First-principles data

With HISS, we obtain for P on Si's site in Si2N2O (space group Cmc21) (net spin 1 μB at charge -2 and 0 μB at charge -3, in a metastable form at charge -2) (remark: it has rearranged away from the named sites; one charge is never the lowest (negative U); this method missed its lab check) a triple acceptor level (2-/3-) above Ev of 6.29 eV and a triple acceptor level (2-/3-) below Ec of 1.14 eV. With rev-vdW-DF2, we obtain for hafnium on the boron site in freestanding monolayer h-BN (remark: depends on the cell's size; the electrons may not be bound; such values missed their lab check) an acceptor level (0/-) above Ev of 4.72 eV and an ε(0/-1) − E_vac of -1.26 eV. Calculations on Nᵢ in GaAs (most stable geometry for each charge state) with DFT (r2SCAN) yield an acceptor level (0/-) above Ev of 0.71 eV, a d(ET − EV)/dp, 0/-1 level of -2 meV/GPa and a pressure coefficient of the depth of the (0/-1) charge transition level below the conduction band edge of 113 meV/GPa. Calculations on Ir_{C} in Si₂CN₄ (space group #41) with hybrid DFT (HSE06) (remark: spin-orbit coupling matters here, and is left out; less sure for a partly filled d or f shell; a charge may not be stable; the carriers may be the host's own; the host's gap may be too narrow) yield a triple acceptor level (2-/3-) above Ev of 5.46 eV, a triple acceptor level (2-/3-) below Ec of 0.33 eV, a transition level (3-/4-) above Ev of 5.58 eV and a transition level (3-/4-) below Ec of 0.20 eV. With DFT (r2SCAN), we obtain for N_{O} in A-La₂O₃ (total magnetization (μB): 0 for q = +1, 1 for q = 0, metastable minimum for q = 0) (remark: one charge is never the lowest (negative U); this method missed its lab check) a donor level (+/0) above Ev of 3.58 eV and a donor level (+/0) below Ec of 0.64 eV. Calculations on Sc_{Ge} in tetragonal GeO₂ (most stable geometry for each charge state) with DD-r²SCAN (remark: not checked against measurements) yield an acceptor level (0/-) above Ev of 0.87 eV, a d(ET − EV)/dp, 0/-1 level of -5 meV/GPa and a pressure coefficient of the depth of the (0/-1) charge transition level below the conduction band edge of 57 meV/GPa. Calculations on Ni_{Y} in C-type Y₂O₃ (Y site with O coordination number 6 and average bond distance 2.28 Å, supercell moment 1 μB for charge -2, 0 μB for charge -3, metastable atomic arrangement for charge -3) with DFT (r2SCAN) (remark: it has rearranged away from the named sites; the host itself traps this carrier about as well; this method missed its lab check) yield a triple acceptor level (2-/3-) above Ev of 4.52 eV and a triple acceptor level (2-/3-) below Ec of 0.15 eV. Calculations on the (As_{Ge}–C_{Ge}) defect complex in Ge (overall spin moment 1 μB when the defect charge is 0, 0 μB when it is -1) with HISS (remark: the pair isn't bound at some charges; this method missed its lab check) yield an acceptor level (0/-) above Ev of 0.86 eV and an acceptor level (0/-) below Ec of 0.20 eV. Calculations on the (C_{O}–Hf_{Al}) defect complex in sapphire (Al₂O₃) (most stable geometry for each charge state) with DFT (r2SCAN) (remark: not checked against measurements) yield an acceptor level (0/-) above Ev of 3.86 eV, a d(ET − EV)/dp, 0/-1 level of 12 meV/GPa and a pressure coefficient of the depth of the (0/-1) charge transition level below the conduction band edge of 37 meV/GPa. Calculations on Ir_{Ge} in ordered GeSe₀.₇₅S₀.₂₅ (space group #2) (chemically ordered alloy, 2i lattice site, coordination shell of 1 S and 2 Se with mean radius 2.53 Å) with r²SCAN+rVV10 with HSE06 band edges (remark: spin-orbit coupling matters here, and is left out; less sure for a partly filled d or f shell; a charge may not be stable) yield a donor level (+/0) above Ev of 0.57 eV, a donor level (+/0) below Ec of 0.89 eV, an acceptor level (0/-) above Ev of 0.72 eV, an acceptor level (0/-) below Ec of 0.73 eV, a double acceptor level (-/2-) above Ev of 1.05 eV and a double acceptor level (-/2-) below Ec of 0.40 eV. With DD-r²SCAN, we obtain for the (Sc_{Al}–Nᵢ) defect complex in AlN (most stable geometry for each charge state) (remark: not checked against measurements) a donor level (+/0) above Ev of 2.26 eV, a d(ET − EV)/dp, +1/0 level of -9 meV/GPa and a pressure coefficient of the depth of the (+1/0) charge transition level below the conduction band edge of 53 meV/GPa. Calculations on the (As_{B}–As_{B}) defect complex in cubic BAs (most stable geometry for each charge state) with DFT (r2SCAN) (remark: not checked against measurements) yield a donor level (+/0) above Ev of 0.69 eV, a d(ET − EV)/dp, +1/0 level of -1 meV/GPa and a pressure coefficient of the depth of the (+1/0) charge transition level below the conduction band edge of -6 meV/GPa. With HISS, we obtain for the (Sr_{Hf}–Liᵢ) defect complex in monoclinic HfO₂ (total magnetization (μB): 1 for q = 0, 0 for q = -1, metastable minimum for q = -1) (remark: one charge is never the lowest (negative U); this method missed its lab check) an acceptor level (0/-) above Ev of 1.41 eV and an acceptor level (0/-) below Ec of 5.16 eV. With r²SCAN with HSE06 band edges, we obtain for Rh_{Zn} in ordered Mg₀.₅Zn₀.₅O (space group #26) (ordered phase of the alloy) (remark: less sure for a partly filled d or f shell; an unsure finite-size correction; the host's gap may be too narrow) a double donor level (2+/+) above Ev of 1.13 eV and a double donor level (2+/+) below Ec of 2.73 eV. Calculations on Ti_{Ga} in ordered Ga₀.₈₇₅Al₀.₁₂₅As (space group #216) (ordered-alloy host, Wyckoff position 24g, coordinated by 4 As atoms (mean bond length 2.46 Å)) with r²SCAN with HSE06 band edges (remark: spin-orbit coupling matters here, and is left out; less sure for a partly filled d or f shell; this method missed its lab check) yield a donor level (+/0) above Ev of 0.60 eV, a donor level (+/0) below Ec of 0.89 eV, an acceptor level (0/-) above Ev of 1.27 eV and an acceptor level (0/-) below Ec of 0.21 eV. Calculations on interstitial Pt in Mg3CdTe4 (space group P-43m) (an ordered alloy) with hybrid DFT (HSE06) (remark: a lower state may be missing; spin-orbit coupling matters here, and is left out; less sure for a partly filled d or f shell; a charge may not be stable; the host's gap may be too narrow; this method missed its lab check) yield a double donor level (2+/+) above Ev of 0.05 eV and a double donor level (2+/+) below Ec of 2.70 eV. With r²SCAN with HSE06 band edges, we obtain for F on P's site in zinc-blende GaP (space group F-43m) a transition level (0/2-) above Ev of 1.92 eV and a transition level (0/2-) below Ec of 0.34 eV. Calculations on Ag on Si's site in ZrSiO4 (space group I41/amd) with G₀W₀@r²SCAN + r²SCAN relaxation energies (remark: less sure for a partly filled d or f shell; the host's gap may be too narrow; not converged with the cell's size; not checked against measurements) yield a transition level (2+/0) above Ev of 1.43 eV, an acceptor level (0/-) above Ev of 2.01 eV, a double acceptor level (-/2-) above Ev of 3.16 eV and a triple acceptor level (2-/3-) above Ev of 4.33 eV. Calculations on the complex formed by Be replacing Si and vanadium replacing Si in 4H-SiC (most stable geometry for each charge state) with DFT (r2SCAN) (remark: not checked against measurements) yield a double acceptor level (-/2-) above Ev of 1.84 eV, a d(ET − EV)/dp, -1/-2 level of 12 meV/GPa and a pressure coefficient of the depth of the (-1/-2) charge transition level below the conduction band edge of -10 meV/GPa. Calculations on Nb_{Al} in Al₇BN₈ (space group #8) (atomically ordered alloy, substitution at the 4b Wyckoff site, 4 neighbouring N atoms, average site–N distance 1.90 Å) with r²SCAN with HSE06 band edges (remark: less sure for a partly filled d or f shell; the host's gap may be too narrow) yield a double donor level (2+/+) above Ev of 2.95 eV, a double donor level (2+/+) below Ec of 2.14 eV, a donor level (+/0) above Ev of 3.57 eV, a donor level (+/0) below Ec of 1.52 eV, an acceptor level (0/-) above Ev of 4.25 eV and an acceptor level (0/-) below Ec of 0.84 eV. Calculations on an extra Co atom in amorphous La2O3 (mean over cells' lowest sites) with PBEsol on r²SCAN geometries (remark: not checked against measurements; a learned potential made the glass; an electronic state is unsure; charge or spin leaves the guest in some cells; this method may prefer other sites) yield a donor level (+/0) above Ev of 2.47 eV. With DD-RSH-CAM, we obtain for Ge on Te's site in BiSbTe3 (space group P2/m) (an ordered alloy, on the 2n site with 1 Sb + 2 Bi neighbours at a mean 3.04 Å) (remark: an unsure finite-size correction; spin-orbit coupling matters here, and is left out; this method missed its lab check) a transition level (0/2-) above Ev of 0.02 eV and a transition level (0/2-) below Ec of 0.45 eV. Calculations on Si_{O} in cubic Sc₂O₃ with r²SCAN with HSE06 band edges (remark: an unsure finite-size correction; the host's gap may be too narrow; the carriers probably lie mostly on the host's atoms) yield a transition level (4+/3+) above Ev of 3.53 eV and a transition level (4+/3+) below Ec of 2.17 eV. Calculations on Clᵢ in rhombohedral LaAlO₃ (space group #167) with hybrid DFT (HSE06) (remark: a lower state may be missing; r2SCAN misplaces the host's 4f levels; the carriers may be the host's own; a charge may not be stable; the host's gap may be too narrow; the guest may have taken a host atom's site; this method missed its lab check) yield a double donor level (2+/+) above Ev of 0.42 eV and a double donor level (2+/+) below Ec of 5.06 eV.